First-principles data

When a Hf atom (bonded to 4 N, and to O and N of the surface) of intact adsorbed Hf(NMe2)4 on aminated m-HfO2(001) with 3.8 bridging NH2/nm² and 3.8 bridging OH/nm² (adsorbed at an areal density of 0.95/nm²) is calculated with HSE06 ΔSCF on r2SCAN+rVV10 geometries (remark: not checked against measurements; the surface is metastable, as it has a lower form; at best metastable, as a reacted form is lower; less sure for a transition metal in a compound), the core-level Hf 4f7/2 binding-energy shift (relative to Hf bonded to 4 N in gaseous Hf(NMe2)4) is -0.28 eV.